{"compound": "tetragonal cupric oxide", "space_group": "P4/nmm", "method": "r²SCAN", "remark": "doubtful: it includes the strain energy of another functional's geometry", "relative energy E_rel (reference: I4/mmm structure) [meV atom⁻¹]": 45.63}
{"compound": "B20 ruthenium monosilicide", "method": "PBE", "remark": "without LO-TO splitting", "highest Γ-point phonon frequency [cm⁻¹]": 434}
{"compound": "monoclinic ordered Hf0.25Zr0.5Ti0.25O2", "space_group": "Pm", "method": "PBE", "calculated minimum vertical band gap [eV]": 2.999}
{"compound": "trigonal Al3As2P", "space_group": "P3m1", "method": "PBE", "elastic modulus C13 [GPa]": 35.88, "elastic modulus C33 [GPa]": 144.8, "elastic modulus C44 [GPa]": 37.20, "Poisson's ratio (Hill)": 0.255, "empirically estimated Vickers hardness [GPa]": 6.364, "speed of sound (longitudinal, polycrystalline) [km s⁻¹]": 6.329}
{"compound": "CaCeAl2O6", "space_group": "R32", "system": "at 2 GPa", "method": "PBEsol", "V/N [Å3/atom]": 10.2}
{"compound": "hcp sodium", "method": "PBEsol", "remark": "without LO-TO splitting", "highest Γ-point phonon frequency [cm⁻¹]": 127}
{"compound": "Ba3PbNb2O9", "space_group": "P63/mmc", "system": "+0.5% biaxial strain in the (0001) plane", "method": "PBEsol", "strain energy [meV atom⁻¹]": 0.366, "mean biaxial stress (tension positive) [GPa]": 0.837}
{"compound": "monoclinic ordered Ge1.5Si1.5N4", "space_group": "Pm", "system": "-3% uniaxial strain along [001]", "method": "PBEsol", "V/N [Å3/atom]": 11.2}
{"compound": "monoclinic Ge2NiSi2Zr", "space_group": "C2", "method": "LDA", "remark": "doubtful: it includes the strain energy of another functional's geometry", "formation energy [eV per atom]": -0.17}
{"compound": "hexagonal ordered Ta0.5Nb0.5C", "space_group": "P-6", "system": "+2.4% biaxial strain in the (0001) plane", "method": "PBE", "calculated band gap Eg [eV]": 0.00}
{"compound": "monoclinic B4Fe5Mn5Si2", "space_group": "Cm", "system": "-3% biaxial strain in the (001) plane, other dimensions held", "method": "PBEsol", "magnetic moment per atom [μB per atom]": 0.82}
{"compound": "rhombohedral Co7Mo3Ta3", "space_group": "R3m", "method": "BLYP", "remark": "doubtful: it includes the strain energy of another functional's geometry", "formation energy [eV per atom]": -0.06}
{"compound": "monoclinic MgMnOS", "space_group": "Cm", "method": "PBE", "electron band mass [m_0]": 0.40}
{"compound": "TiGeO4", "space_group": "Pmmm", "system": "+1% uniaxial strain along [100]", "method": "HSE06", "calculated minimum vertical band gap [eV]": 2.908}
{"compound": "monoclinic LaSi4Zr3", "space_group": "Pm", "system": "-2.25% biaxial strain in the (001) plane", "method": "TPSS", "electronic density of states near the Fermi level (within about 0.2 eV) [states/eV per atom]": 0.428}
{"compound": "rhombohedral ordered PbS0.2Se0.8", "space_group": "R-3m", "method": "PET-OMat-S (machine-learned potential)", "formation energy [eV per atom]": -0.56}
{"compound": "monoclinic Ge2IrNi3Si2", "space_group": "Pm", "method": "PET-OMat-S (machine-learned potential)", "bulk elastic modulus [GPa]": 157}
{"compound": "NaTl-type lithium aluminide", "method": "r²SCAN", "V/N [Å3/atom]": 15.8}
{"compound": "L10-ordered GaMn", "method": "PBEsol", "softest optical mode frequency at q = 0 (negative if unstable) [cm⁻¹]": 197.7}
{"compound": "hexagonal Pb3Si3V10", "space_group": "P-62m", "method": "MS2", "calculated band gap Eg [eV]": 0.00}
{"compound": "hexagonal GaNi6Sn", "space_group": "P-6m2", "method": "r²SCAN", "remark": "doubtful: it includes the strain energy of another functional's geometry", "formation energy [eV per atom]": -0.18}
{"compound": "B1 lanthanum arsenide", "method": "SevenNet-0 (machine-learned potential)", "speed of sound (longitudinal, polycrystalline) [km s⁻¹]": 4.037, "vt (polycrystal) [km s⁻¹]": 2.096, "Debye temperature from elastic wave velocities [K]": 226.1}
{"compound": "tetragonal BiFIn2", "space_group": "P4/nmm", "method": "PBE+D3(BJ)", "electronic density of states near the Fermi level (within about 0.2 eV) [states/eV per atom]": 0.272}
{"compound": "GeSSb2Te3", "system": "2D sheet", "method": "PBE", "remark": "doubtful", "electron affinity χ [eV]": 4.48}